Calculated properties

With r2SCAN+rVV10, we obtain for cesium tin iodide (CsSnI$_3$) in No. 62 a magnetic moment per atom of 0.00 μB/atom.
Calculations on YNb$_4$N$_3$ in No. 166 with r²SCAN yield a volumetric mass density of 7.61 g/cc, an energy above the convex hull of competing phases of 133 meV per atom, an atomization energy per atom of 6.67 eV/atom and a density of states at the Fermi level of 0.36 per eV per atom.
Calculations on ZnNi(CN)2 in R3m with r²SCAN (remark: the magnetic order is undecided) yield a magnetic moment per atom of 0.17 μB/atom.
Calculations on B$_3$C$_2$N$_3$ in No. 44 with r2SCANh yield a formation energy of -0.91 eV/atom.
With r2SCAN+U, we obtain for Sr$_2$VWO$_6$ in No. 14 a formation energy of -2.85 eV/atom.
With r2SCAN+rVV10, we obtain for CdAs in I4/mmm a V/N of 28.8 Å^3/atom.
Calculations on RbSiON in No. 29 with r²SCAN yield a magnetic moment per atom of 0.00 μB/atom.
In experiments on SrMgF4 (Cmcm), the density is 3.9 g/cm³ (X-ray density, X-ray powder diffraction). With r²SCAN, we obtain for strontium magnesium fluoride (SrMgF$_4$) in No. 36 a volumetric mass density of 3.92 g/cc, an energy above the convex hull of competing phases of 18 meV per atom and an atomization energy per atom of 5.19 eV/atom.